DFT results

| compound | space group | system | theory | remark | result |
|---|---|---|---|---|---|
| (101) face of alpha-cristobalite SiO2 carrying 4.9 hydroxyls per square nanometre as single silanols | - | surface O atom (bonded to Si, and to Zr of the adsorbate; 0.2 Å below the adsorbate-free surface's top heavy atom) beside the adsorbed product of the step O-Zr(C5H5)(NMe2)2* + O3 → O-Zr(C5H5)(NMe2)(NMeCH2-OOOH)* (earlier: ZrCp(NMe2)3 binds at O-H and loses NMe2 as HNMe2), adsorbate coverage of 0.61 per nm² | PBEsol ΔSCF on r2SCAN+rVV10 geometries | its lab check passed, but had no case like this; the product may have lower forms | O 1s CLS relative to the substrate component -1.41 eV |
| NO(ads) on CO-precovered Ir(111) with a CO areal density of 7.8 × 10^14 cm⁻² | - | simulation cell of 1.03 nm² in the surface plane | rev-vdW-DF2 | - | d(N_ads–Ir_surf), shortest 2.07 Å; adsorbate N–O bond length 1.22 Å |
| an O vacancy with 2 N in place of 2 O beside it near the interface of amorphous Al2O3 on β-Ga2O3(-201) | - | 1.1 Å into the β-Ga2O3 from interface 1 | HSE | one site in one model; involves a charge at which two N have bonded as N2 or its anion; the defect moves or rebonds away from this site | net spin magnetic moment in charge state +5 1 μB; Hirshfeld spin moment of the N atom carrying the most spin, charge state +5 0.42 μB |
| sphalerite-type GaN with Mg and Ge occupying 25% and 25% of the cation sublattice, respectively | - | stress-free, Ga24Mg12Ge12N48 SQS supercell, one configuration | GGA-PBEsol | not checked against measurements | relative energy with respect to the wurtzite phase 22.1 meV per formula unit |
| trigonal Te | P3121, trigonal | Ta_i | HSE | an unsure finite-size correction; a lower state may be missing; spin-orbit coupling matters here, and is left out; less sure for a partly filled d or f shell; this method missed its lab check | (2+/0) level's depth below the conduction band minimum 0.15 eV |
| cubic Sc2O3 | Ia-3 | interstitial Pd | DD-RSH-CAM | a lower state may be missing; less sure for a partly filled d or f shell; the host's gap may be too wide; this method missed its lab check | (2+/+) level relative to the valence band maximum 3.11 eV; (2+/+) level's depth below the conduction band minimum 4.17 eV; (+/0) level relative to the valence band maximum 4.02 eV; (+/0) level's depth below the conduction band minimum 3.26 eV |
| wurtzite-phase Zn0.67Mg0.33O (0001) layer between two grounded Ti-terminated TiC (111) contacts | - | 8 cation planes thick, ordered alloy with zigzag chains of the rarer cation, rock-salt TiC strained to fit the film, single domain, at the interface that the polarization points away from | r2SCAN+rVV10 | not checked against measurements; the electrode is strained by up to 6.1%; an interface reacted | N_contacts/A for O(film)–Ti(electrode) 11.0 per nm²; minimum d(O–Ti) across the interface (film O, electrode Ti) 1.97 Å; average contact length d_avg from oxygen in the film to titanium in the electrode 1.97 Å; N_contacts/A for Zn(film)–Ti(electrode) 22.0 per nm²; minimum d(Zn–Ti) across the interface (film Zn, electrode Ti) 3.23 Å; average contact length d_avg from zinc in the film to titanium in the electrode 3.23 Å |
| unpassivated a-HfO2 | - | recoil ejection of O from the surface, O atom 1.21 Å below the topmost atom, with 3 O-Hf bonds to the surface, recoil along the outward surface normal, 1.19 nm² cell, 0 K | r2SCAN molecular dynamics | not checked against measurements; a learned potential made the glass | estimated asymptotic outward kinetic energy of O for an initial recoil energy of 11.13 eV 0.07 eV; estimated asymptotic outward kinetic energy of O for an initial recoil energy of 13.82 eV 3.38 eV |
| freestanding (111)-oriented monoclinic HfO2 (P21/c) thin film with a thickness of 6 cation layers | - | no surface passivation, Y incorporated mid-film on Hf sites, 2 per 49 Å² cell along with 1 oxygen vacancy | r2SCAN+rVV10 | not checked against measurements | mean CN_eff(Y) 6.2; average bond length around yttrium 2.258 Å; average net Bader charge per Y atom 2.23 e; nearest-neighbor Y–Y distance 3.54 Å; minimum distance between Y and the oxygen vacancy 1.97 Å; change in bond vectors far from the dopant atoms (mean) 0.05 Å |
| amorphous In-Zn-O with In:Zn = 1:2 | - | Zn atom (neighbours O at 1.94, 1.95 and 1.97 Å; H at 1.69 Å; nearest metal Zn at 2.88 Å; 1.69 Å from the defect) at an O vacancy holding one H (charge +1; as H on metal; the missing O was bonded to 2 In and 2 Zn; nearest metals Zn at 2.0 Å, In at 2.1 Å, Zn at 2.1 Å, In at 2.5 Å and Zn at 2.9 Å) | LAK on r2SCAN geometries | such values missed their lab check; a learned potential made the glass | ⁶⁷Zn quadrupolar coupling constant C_Q -13.5 MHz; EFG asymmetry parameter η 0.15 |
| ordered Hf0.5Zr0.5O2 | Pc, monoclinic | Al_Zr-W_Hf pair, polar orthorhombic phase, Hf and Zr in alternate (001) planes, charge -2, spin 3/2, about C1 symmetry, nucleus: Zr with 7 O at 2.02 to 2.41 Å, 3.06 Å from the atom with the most spin | HSE | hardly checked against measurements for such a metal; the isotropic part is numerically unsure by about 3 MHz; the isotropic part lacks core polarization | zirconium-91 principal hyperfine coupling (smallest in magnitude) 3.02 MHz; ⁹¹Zr principal hyperfine coupling constant of intermediate magnitude 5.32 MHz; largest-magnitude principal value of the ⁹¹Zr hyperfine tensor 6.50 MHz |
| alpha-Al2O3 | R-3c | vacancy of O next to a vacancy of O, net spin 1 μB at charge -1 and 0 μB at charge -2 | DD-r2SCAN + one-dimensional multiphonon theory with HSE06 coupling | such values missed their lab check badly, and real capture can be far faster | electron capture cross section by direct multiphonon emission at 300 K for the defect in charge state -1 5.2e-16 cm² |
| cubic Rh | Fm-3m, cubic | K in solid solution | r²SCAN | this method missed its lab check on differences between solutes | activation energy for vacancy-mediated diffusion at equilibrium, referenced to the most stable site 2.88 eV |
| interstitial hydrogen near the interface between amorphous Y2O3 and the underlying amorphous SiO2 | - | 1.3 Å from interface 1 in a-SiO2, bonded to 1 O for q = +1 and to 1 Si for q = -1 | r²SCAN | one site in one model; includes a wider rearrangement of the stack; not converged with the cell's size; the same calculation in HSE06 missed its lab check | effective correlation energy U (negative for negative-U behavior), charge state 0 -4.56 eV |
| the reaction Ru(EtCp)(dmpd)* → Ru(dmpd)* + (EtCp)* on Ru(10-15) precovered with 5.9 O per nm² | - | 1.69 nm² cell, dmpd: 2,4-dimethylpentadienyl | rev-vdW-DF2 | this method missed its lab check on clean surfaces' barriers; the barrier may be far too high, as the path may not begin at the reactant's lowest pose; the layer rearranges into a higher form than its reference, and a lower one may exist; the search may have missed a lower arrangement of the layer | ETS relative to the gas-phase reactant -0.66 eV |
| single oxygen vacancy with an added NH unit near the amorphous SiO2/amorphous InGaZnO4 heterointerface | - | 2.2 Å into the a-InGaZnO4 from interface 1 | r²SCAN | one site in one model; the glass itself may hold the carrier; the passivant doesn't stay bonded at the defect; includes a wider rearrangement of the stack; an unsure charge correction; the same calculation in HSE06 missed its lab check | thermodynamic charge-state transition energy (+5/0) measured from the valence band top of amorphous InGaZnO4 0.70 eV |